Calculated properties

Calculations on CuInSnTe3Se (P1) with r²SCAN (remark: without LO-TO splitting) yield an ω_max(Γ) of 203 cm⁻¹.
Calculations on Nb5Pt (No. 65) with r²SCAN (remark: without LO-TO splitting) yield an ω_max(Γ) of 241 cm⁻¹.
Calculations on Cd2B (No. 164) (using the Mg2B cell parameters) with SevenNet-0 (machine-learned potential) (remark: without LO-TO splitting) yield an ω_max(Γ) of 708 cm⁻¹.
Calculations on ScInF6 (No. 225) with r²SCAN (remark: without LO-TO splitting) yield an ω_max(Γ) of 645 cm⁻¹.
With GGA-PBEsol, we obtain for GaAl3Sb4 (No. 8) (remark: without LO-TO splitting) an ω_max(Γ) of 328 cm⁻¹.
Calculations on ZnCd4SSe4 (No. 44) (shear strain of +1.5% between the [100] and [010] directions) with Stillinger-Weber (force field) (remark: without LO-TO splitting) yield an ω_max(Γ) of 411 cm⁻¹.
Calculations on Y3ScO (No. 221) with BEEF-vdW (remark: without LO-TO splitting) yield an ω_max(Γ) of 302 cm⁻¹.
With r²SCAN, we obtain for HgGaAlS3Se (No. 1) (under biaxial strain of -3% in the (010) plane) (remark: without LO-TO splitting) an ω_max(Γ) of 458 cm⁻¹.